Compound & Case & Functional & Remark & Lower limit of log10 of the uptake rate on Cu(111) over that on HfO2 (150 °C) & Lower limit of log10 of the uptake rate on Cu(111) over that on HfO2 (250 °C) & Lower limit of log10 of the uptake rate on Cu(111) over that on HfO2 (350 °C) & Upper limit of log10 of the uptake rate on Cu(111) over that on HfO2 (150 °C) & Upper limit of log10 of the uptake rate on Cu(111) over that on HfO2 (250 °C) & Upper limit of log10 of the uptake rate on Cu(111) over that on HfO2 (350 °C) \\
\hline
bare Cu(111) as against amorphous HfO$_2$ with 6.7 × 10¹⁴ OH/cm² & initial uptake of HfCl4 after the inhibitor pyridine (100 Pa; a full layer wherever it stays), precursor at 10 Pa & transition-state theory on optB88-vdW//r2SCAN+rVV10 (no better than guessing on published processes) & r2SCAN+rVV10 missed its lab check on sticking probabilities; first steps on ideal surfaces, not a film's selectivity; one patch of a glass that a learned potential made; the limits are for a further step that takes 1 s or no time; this approach missed its lab check on selectivity; uptake on Cu(111) is rough; uptake on HfO2 may be too high & -8.1 & -9.6 & -10.6 & 0.0 & 0.0 & 0.0 \\